Task: estimate the SevenNet-0 (machine-learned potential) result for gold tin arsenide (AuSnAs) (P3m1).
Answer: single-crystal elastic constant C44 29.11 GPa, Poisson's ratio from the Hill-averaged bulk and shear moduli 0.410, isotropic aggregate V_P 2.851 km/s, shear sound speed (polycrystalline) 1.112 km/s and θ_D from the mean sound velocity 131.9 K

Q: What does GGA-PBEsol give for cadmium lead phosphide (CdPbP2) (I-42d)?
A: The single-crystal elastic constant C44 is 35.08 GPa, the highest phonon frequency at q = 0 for the cell used in the calculation is 308.8 cm^-1, the Poisson's ratio from the Hill-averaged bulk and shear moduli is 0.308, the isotropic aggregate V_P is 3.916 km/s, the shear sound speed (polycrystalline) is 2.063 km/s and the θ_D from the mean sound velocity is 230.7 K.

Task: estimate the PET-OMat-S (machine-learned potential) result for the La-Sc compound La4Sc (I4/mmm).
Answer: single-crystal elastic constant C44 19.71 GPa, Poisson's ratio from the Hill-averaged bulk and shear moduli 0.253, isotropic aggregate V_P 2.786 km/s, shear sound speed (polycrystalline) 1.602 km/s and θ_D from the mean sound velocity 162.9 K

Task: estimate the PET-OMat-S (machine-learned potential) result for the Mn-Fe-Ni compound MnFe3Ni3 (R3m).
Answer: single-crystal elastic constant C44 58.64 GPa and Poisson's ratio from the Hill-averaged bulk and shear moduli 0.102

Task: estimate the MACE-MPA-0 (machine-learned potential) result for ScZrSi (P4/nmm).
Answer: single-crystal elastic constant C44 49.07 GPa, Poisson's ratio from the Hill-averaged bulk and shear moduli 0.280, isotropic aggregate V_P 5.840 km/s, shear sound speed (polycrystalline) 3.227 km/s and θ_D from the mean sound velocity 395.1 K

Q: What does r²SCAN give for aluminum nitride (AlN) (P42/mnm)?
A: The single-crystal elastic constant C44 is 111.7 GPa, the Poisson's ratio from the Hill-averaged bulk and shear moduli is 0.271, the Vickers hardness H_V from an empirical formula is 16.33 GPa, the isotropic aggregate V_P is 10.46 km/s, the shear sound speed (polycrystalline) is 5.860 km/s and the θ_D from the mean sound velocity is 878.4 K.
Experimentally, AlN (P63mc) has a Poisson's ratio of 0.24 (ceramic, 298 K, hot-pressed), a longitudinal speed of sound of 10.4 km/s and a transverse speed of sound of 6280 m/s (ceramic). Experimentally, AlN (phase not stated) has a Knoop hardness of 12 GPa (1 kg load). Experimentally, AlN (wurtzite, P63mc) has a Debye temperature of 962 K (for T < 300 K).

Q: What does GGA-PBEsol give for InGa4PAs4 (R3m)?
A: The single-crystal elastic constant C44 is 34.57 GPa, the Poisson's ratio from the Hill-averaged bulk and shear moduli is 0.257, the Vickers hardness H_V from an empirical formula is 5.902 GPa, the isotropic aggregate V_P is 4.802 km/s, the shear sound speed (polycrystalline) is 2.745 km/s and the θ_D from the mean sound velocity is 318.4 K.

Task: estimate the PET-OMat-S (machine-learned potential) result for ScTa4Fe5 (P4/mmm).
Answer: single-crystal elastic constant C44 64.76 GPa, Poisson's ratio from the Hill-averaged bulk and shear moduli 0.334, isotropic aggregate V_P 4.758 km/s, shear sound speed (polycrystalline) 2.378 km/s and θ_D from the mean sound velocity 325.5 K